First-principles data

When a (100) slab of Mg3 Pt7 (~14 Å thick ({110} of the parent cubic lattice), outermost Mg replaced by Cd) is calculated with r2SCAN meta-GGA, the work function is 4.6 eV.

We ran r2SCAN meta-GGA on Al3 Nb2 Ru6 Ti1(001) [Immm] (d_slab = 6.5 Å) and found that its work function is 4.6 eV.

When As1 Bi1 Sr1(001) [Cmcm] (d_slab = 8.7 Å) is calculated with optB88-vdW (remark: doubtful: the cells may differ in a second way, such as a distortion that only some of them made, so their differences needn't come from the stated change), the work function is 3.7 eV.

We ran HISS on Fe7 Si1(100) [I4/mmm] (d_slab = 9.8 Å) (remark: doubtful: the cells may be in different spin or electronic states, so their differences needn't come from the stated change) and found that its work function is 4.5 eV.

We ran DFT (PBEsol) on As2 Cr1(110) [C2/m] (d_slab = 8.8 Å) (remark: doubtful) and found that its work function is 4.8 eV.

When Ge1 Ni2 V1(010) [P2₁/m] (d_slab = 5.7 Å) is calculated with r2SCAN meta-GGA, the work function is 4.7 eV.

We ran r2SCAN-L on Al2 Mo1 Rh3(110) [P4/mmm] (d_slab = 8.1 Å) and found that its work function is 4.6 eV.

We ran r2SCAN meta-GGA on As1 Pt1 Sr1(11-20) [P-6m2] (d_slab = 10.6 Å) and found that its work function is 3.7 eV.

We ran DFT (PBEsol) on As1 Sc2 Se1(11-20) [R-3m] (d_slab = 7.6 Å) and found that its work function is 3.7 eV.

We ran r2SCAN meta-GGA on a (110) slab of Ca1 Mg3 Sr2 (film thickness ~9 Å, plane indexed on the ordered lattice, Na replacing the outermost Ca atoms) and found that its work function is 2.9 eV.

When a free-standing 2D crystal of Re1 S3 Se3 W2 [Cm] (layer count 1) is calculated with HSE06+D3(BJ) (remark: doubtful), the work function is 3.7 eV.

We ran r2SCAN+SOC on Au8 Ge1(110) [I4/mmm] (d_slab = 12.3 Å) and found that its work function is 5.0 eV.

When Co2 Ga1 Ir1(110) [F-43m] (d_slab = 6.2 Å) is calculated with r2SCAN meta-GGA, the work function is 4.9 eV.

We ran DFT (PBEsol) on a (001) slab of Ba2 Sr2 Zn1 (slab thickness of about 13 Å, surface indexed in the ordered cell) and found that its work function is 2.6 eV.

We ran DFT-LDA on Mo4 Ti1(0001) [R-3m] (d_slab = 18.1 Å) and found that its work function is 3.9 eV.

When Fe2 Mo1 V1(110) [P4/mmm] (d_slab = 3.9 Å) is calculated with BLYP+SOC (remark: doubtful), the work function is 3.8 eV.

When Fe4 Mn1 Ni2 Pt1(010) [Cm] (d_slab = 4.1 Å) is calculated with DFT (PBEsol), the work function is 4.4 eV.

We ran N12-SX on As3 Ru1(001) [P-1] (d_slab = 19.3 Å) and found that its work function is 4.7 eV.

We ran HSE06 hybrid DFT on indium incorporated on the bismuth sublattice (11-fold site) in a sheet of Bi1 Cu1 (1-in-16 replacement) (remark: doubtful) and found that its work function is 4.0 eV.

When Mo5 Ta2(10-11) [R-3m] (d_slab = 7.6 Å) is calculated with r2SCAN+SOC, the work function is 4.0 eV.

When a sheet of HfSbTe4 [C2/m] (1 layer) is calculated with HSE03, the work function is 5.4 eV.

When a (0001) film of CaAu3Zn3 (about 10 Å thick (on the ordered crystal's own axes), with Sr for the outermost Ca) is calculated with r2SCAN meta-GGA, the work function is 2.9 eV.

When a free-standing 2D crystal of As1 Ni5 Te2 [I4/mmm] (layer count 1) is calculated with rVV10, the work function is 4.2 eV.

When the (110) surface of NiAu4Cu5 [P4/mmm] (8.2 Å film) is calculated with r2SCAN+rVV10, the work function is 5.0 eV.

We ran r2SCAN meta-GGA on the (100) surface of Fe2TlSe2 [I4/mmm] (3.6 Å film) and found that its work function is 4.4 eV.

When a neutral tin-site vacancy (site 2 of 2) in a sheet of Nb1 S8 Sn3 (36-site supercell) is calculated with HSE06 hybrid DFT, the work function is 6.9 eV.

When a (10-10) slab of Nb1 Ta2 (~12 Å thick ({211} of the parent cubic lattice)) is calculated with DFT (PBEsol), the work function is 4.0 eV.

When Mg1 Rh1 Sb1(110) [F-43m] (d_slab = 6.6 Å) is calculated with r2SCAN+SOC, the work function is 4.3 eV.

When sulfur incorporated on the tellurium sublattice (next to 1 Ge and 2 Sb) in a sheet of Ge1 Sb1 Te3 (with 4.17% sulfur) is calculated with HSE06 hybrid DFT (remark: doubtful), the work function is 5.2 eV.

When the (101) surface of SrMnSb2 [P4/nmm] (4.1 Å film) is calculated with DFT-LDA (remark: not the ground state), the work function is 4.0 eV.

We ran DFT (PBEsol) on Ni2 Pd3(110) [C2/c] (d_slab = 8.2 Å) and found that its work function is 5.0 eV.

We ran DFT (PBEsol) on Ca3 Cu4 Si2(010) [C2/m] (d_slab = 8.0 Å) and found that its work function is 3.5 eV.